Computed values

[r2SCAN] α-alumina, Y dopant on an Al site adjacent to an O monovacancy: binding energy (positive if they attract) (Y_Al(0) + v_O(+2) → Y_Al–v_O(+2)) = 1.03 eV, binding energy (positive if they attract) (Y_Al(0) + v_O(+1) → Y_Al–v_O(+1)) = 1.18 eV, binding energy (positive if they attract) (Y_Al(0) + v_O(0) → Y_Al–v_O(0)) = 0.90 eV, binding energy (positive if they attract) (Y_Al(0) + v_O(-1) → Y_Al–v_O(-1)) = 1.90 eV, binding energy (positive if they attract) (Y_Al(0) + v_O(-2) → Y_Al–v_O(-2)) = 2.00 eV
[HSE06] monoclinic zirconia, Mg dopant on a Zr site adjacent to a Sc dopant on a Zr site (remark: the host may rearrange around Mg_Zr–Sc_Zr(0)): binding energy (positive if they attract) (between neutral defects) = 0.87 eV